r2SCAN+U predicts that YTi$_{2}$O$_{5}$ (C2/c, monoclinic) has a maximum local magnetic moment of 0.66 Bohr magnetons, a spontaneous magnetization of 0.00 T and a lowest energy among non-FM spin configurations, referenced to FM of -1 meV per magnetic atom.
r2SCAN+U gives CaW2O6 (Pmn21) a maximum local magnetic moment of 0.72 Bohr magnetons, a spontaneous magnetization of 0.00 T and a lowest energy among non-FM spin configurations, referenced to FM of -46 meV per magnetic atom.
DFT-r2SCAN gives NbFeCoGa (F$\bar{4}$3m, cubic) a maximum local magnetic moment of 1.75 Bohr magnetons, a spontaneous magnetization of 0.00 T, an absolute spin polarisation at the Fermi level of 0.00 % and a lowest energy among non-FM spin configurations, referenced to FM of -132 meV per magnetic atom.
r2SCAN+rVV10 predicts that BiRuF$_{7}$ (P2$_{1}$2$_{1}$2$_{1}$, orthorhombic) (remark: the magnetic order is undecided) has a maximum local magnetic moment of 1.15 Bohr magnetons, a spontaneous magnetization of 0.00 T and a lowest energy among non-FM spin configurations, referenced to FM of -1 meV per magnetic atom.
DFT-HSE06 predicts that CuMg$_{4}$V$_{2}$O$_{10}$ (P1, triclinic) has a maximum local magnetic moment of 0.72 Bohr magnetons and a spontaneous magnetization of 0.06 T.
r2SCAN+rVV10 gives ordered Cs$_{1.75}$K$_{0.25}$TlMnBr$_{3}$Cl$_{3}$ (Cm, monoclinic) a maximum local magnetic moment of 4.25 Bohr magnetons, a spontaneous magnetization of 0.00 T and a lowest energy among non-FM spin configurations, referenced to FM of -50 meV per magnetic atom.
DFT-r2SCAN predicts that NiPd$_{2}$Cu (P4/mmm, tetragonal) has a maximum local magnetic moment of 0.94 Bohr magnetons, a spontaneous magnetization of 0.29 T, an absolute spin polarisation at the Fermi level of 57 % and a lowest energy among non-FM spin configurations, referenced to FM of 8 meV per magnetic atom.
DFT-r2SCAN predicts that Cu$_{4}$O (Imma, orthorhombic) (remark: the magnetic order is undecided) has a maximum local magnetic moment of 0.58 Bohr magnetons, a spontaneous magnetization of 0.01 T, an absolute spin polarisation at the Fermi level of 9 % and a lowest energy among non-FM spin configurations, referenced to FM of -39 meV per magnetic atom.
DFT-r2SCAN gives NbCoAl (Imma) a maximum local magnetic moment of 1.48 Bohr magnetons, a spontaneous magnetization of 0.43 T, an absolute spin polarisation at the Fermi level of 32 % and a lowest energy among non-FM spin configurations, referenced to FM of 10 meV per magnetic atom.
r2SCAN+rVV10 predicts that RuO(NO3)2 (P21/c) has a maximum local magnetic moment of 0.49 Bohr magnetons, a spontaneous magnetization of 0.00 T and a lowest energy among non-FM spin configurations, referenced to FM of -40 meV per magnetic atom.
DFT-r2SCAN gives V$_{3}$O$_{4}$ (I4$_{1}$32, cubic) a maximum local magnetic moment of 1.64 Bohr magnetons, a spontaneous magnetization of 0.00 T and a lowest energy among non-FM spin configurations, referenced to FM of -101 meV per magnetic atom.
r2SCAN+U gives SrZnNiO3 (Pmmn) a maximum local magnetic moment of 1.62 Bohr magnetons, a spontaneous magnetization of 0.00 T and a lowest energy among non-FM spin configurations, referenced to FM of -53.1 meV per magnetic atom.
DFT-HSE06 predicts that CuBe$_{4}$O$_{5}$ (Imma, orthorhombic) (remark: the magnetic order is undecided) has a maximum local magnetic moment of 0.72 Bohr magnetons, a spontaneous magnetization of 0.00 T and a lowest energy among non-FM spin configurations, referenced to FM of -1 meV per magnetic atom.
In the lab, Cr2O3 (R-3c) shows an ordered moment of 2.76 μB (for Cr, extrapolated to 0 K). r2SCAN+U predicts that chromia (R$\bar{3}$c, rhombohedral) has a maximum local magnetic moment of 2.40 Bohr magnetons, a spontaneous magnetization of 0.00 T and a lowest energy among non-FM spin configurations, referenced to FM of -46 meV per magnetic atom.
DFT-PBEsol gives VPd$_{5}$Te$_{2}$ (I4/mmm, tetragonal) a maximum local magnetic moment of 1.05 Bohr magnetons, a spontaneous magnetization of 0.00 T, an absolute spin polarisation at the Fermi level of 0.00 % and a lowest energy among non-FM spin configurations, referenced to FM of -8 meV per magnetic atom.
DFT-r2SCAN gives Na$_{2}$Ba$_{12}$Ni$_{7}$O$_{27}$ (P321, trigonal) (remark: the magnetic order is undecided) a maximum local magnetic moment of 1.87 Bohr magnetons, a spontaneous magnetization of 0.07 T, an absolute spin polarisation at the Fermi level of 91 % and a lowest energy among non-FM spin configurations, referenced to FM of 3 meV per magnetic atom.